Computed values

hybrid DFT (HSE06) run on wurtzite AlN (space group P63mc), Y on Al's site next to a vacancy of N, charge +2, spin 1/2, about Cs symmetry, nucleus: Al with 4 N at 1.86 to 1.91 Å, 2.92 Å from the atom with the most spin, mean of 2 alike finished: ²⁷Al nuclear quadrupole coupling constant (NQCC) = -3.88 MHz, η_Q = 0.63, spin-up minus spin-down electron count in the atom's Voronoi cell = 0.003 electrons, s-orbital spin population in the atom's PAW sphere = 0.001 electrons, p-orbital spin population in the atom's PAW sphere = 0.001 electrons, atomic d spin population ρ_d (PAW sphere) = 0.001 electrons
r²SCAN on HSE06 geometries run on sapphire (Al2O3), complex of a Si substitutional on Al and a Ge substitutional on Al, charge -1, spin 1/2, about C3 symmetry, nucleus: Al with 6 O at 1.81 to 1.99 Å, 4.09 Å from the atom with the most spin, mean of 3 alike (remark: this charge is never the stable one) finished: ²⁷Al nuclear quadrupole coupling constant (NQCC) = -4.59 MHz, spin-up minus spin-down electron count in the atom's Voronoi cell = 0.001 electrons